DFT results

## CuPd2Zr (Pmmn, no. 59)
r2SCAN meta-GGA results
interband ε2 (0.5 eV): 28
interband ε2 (0.75 eV): 28
interband ε2 (1 eV): 20
interband ε2 (1.25 eV): 16
interband ε2 (1.5 eV): 16
interband ε2 (2 eV): 20

## BaF8K2Np (I-4m2, no. 119)
HSE06 hybrid DFT results
calculated band gap: 4.15 eV

## PSe4Yb (P-1, no. 2)
r²SCAN+rVV10 results
mean Bader charge (Yb): 1.75 e
mean Bader charge (P): 0.50 e
mean Bader charge (Se): -0.56 e

## CaY2Te4 (Cmcm)
HSE06 hybrid DFT results
calculated band gap: 1.00 eV